| compound | symmetry | system | theory | remark | result | experiment |
|---|---|---|---|---|---|---|
| AgPtAu₆ | I4/mmm, tetragonal | +0.75% isotropic strain within the (110) plane | DFT-PBEsol | doubtful | density of states within about 0.2 eV of the Fermi level 0.311 states/eV per atom; energy relative to the unstrained cell 0.792 meV/atom | - |
| NiFe | P4₂/mmc, tetragonal | optimization started from an orthorhombic Pmmm cell | DFT (LDA) | - | density of states within about 0.2 eV of the Fermi level 0.878 states/eV per atom; spin polarisation near the Fermi level -40.71 %; largest spin moment on one atom 2.561 μB | Fe0.5Ni0.5 (alloy, Fm-3m): ordered moment 2.6 μB (for Fe, neutron diffraction and magnetometry) |
| Cu₃CS₄ | I4̄2m, tetragonal | uniaxial strain ∥ [001]: -0.5% | r2SCAN+D3(BJ)-ATM | doubtful: the average over energy may be far from the value at the Fermi level itself, and can even change the other way | density of states within about 0.2 eV of the Fermi level 0.620 states/eV per atom | - |
| Ru₄NiAl₅ | C2/m, monoclinic | under uniaxial strain of +3% in the [010] direction, other dimensions fixed | DFT-r2SCAN | - | density of states within about 0.2 eV of the Fermi level 0.446 states/eV per atom; energy relative to the unstrained cell 13.01 meV/atom; uniaxial stress, positive in tension 10.35 GPa | - |
| ZrSnSe₄ | P2/m, monoclinic | using the ZrPtSe₄ cell parameters | r2SCAN+D3(BJ) | - | density of states within about 0.2 eV of the Fermi level 0.075 states/eV per atom | - |
| Sc2Pd3Au4 | C2/m | - | HISS+SOC | - | density of states within about 0.2 eV of the Fermi level 0.369 states/eV per atom | - |
| γ-TiCu | - | - | SOGGA | - | density of states within about 0.2 eV of the Fermi level 0.600 states/eV per atom; mean Fermi velocity 3.928 10⁵ m/s | - |
| TaVGe | P6̄2m, hexagonal | - | DFT (LDA) | - | density of states within about 0.2 eV of the Fermi level 1.063 states/eV per atom; spin polarisation near the Fermi level -16.76 %; largest spin moment on one atom 0.607 μB | - |